{"formula": "orthorhombic TiZrPb2O6", "sg": "Pmm2", "xc": "r²SCAN0", "calculated Eg [eV]": 4.73}
{"formula": "InAlPSb", "sg": "Pmm2", "case": "at 0.5 GPa", "xc": "PET-OMat-S (machine-learned potential)", "volume per atom [Å³/atom]": 22.2}
{"formula": "Mg5Hg3S4Se4", "sg": "R3m", "xc": "DFT-PBE", "lattice parameter along the a axis [Å]": 4.207, "c-axis lattice parameter [Å]": 82.58, "calculated density [g/cm^3]": 4.595, "average nearest-neighbor distance ⟨dNN⟩ [Å]": 2.552, "shortest Mg–neighbor distance in the first coordination shell [Å]": 2.466, "maximum first-shell Mg–neighbour separation r_max [Å]": 2.600}
{"formula": "orthorhombic Nb3HfO8", "sg": "Immm", "case": "+2.4% isotropic strain within the (010) plane", "xc": "DFT-PBE", "density of states N(E) averaged over approximately EF ± 0.4 eV [states/eV per atom]": 0.573, "E_strain [meV per atom]": 20.97, "mean biaxial stress (tension positive) [GPa]": 11.21}